Task: estimate the r2SCAN+U result for Cs4Co3F10 (P-1).
Answer: elastic constant (C44) 14.3 GPa, elastic constant (C55) 17.3 GPa, elastic constant (C66) 13.4 GPa, elastic constant (C14) -0.1 GPa, elastic constant (C15) 0.0 GPa and elastic constant (C16) -0.1 GPa

Task: estimate the r2SCAN+rVV10 result for Ti2Te3S (Pm).
Answer: elastic constant (C11) 87.6 GPa, elastic constant (C12) 23.5 GPa, elastic constant (C13) 12.1 GPa, elastic constant (C22) 89.1 GPa, elastic constant (C23) 12.7 GPa and elastic constant (C33) 29.1 GPa

Task: estimate the r2SCAN result for jarandolite CaB3O4(OH)3.
Answer: elastic constant (C44) 49.3 GPa, elastic constant (C55) 55.5 GPa, elastic constant (C66) 40.1 GPa, elastic constant (C15) -36.4 GPa, elastic constant (C25) 16.2 GPa and elastic constant (C35) -22.0 GPa

Task: estimate the r2SCAN result for Sc5Ni4Si6 (Immm).
Answer: elastic constant (C44) 87.0 GPa, elastic constant (C55) 81.9 GPa and elastic constant (C66) 96.1 GPa